formula  symmetry  method  theoretical band gap [eV]
orthorhombic Ca₂MgSbAs  No. 36  HSE06  1.19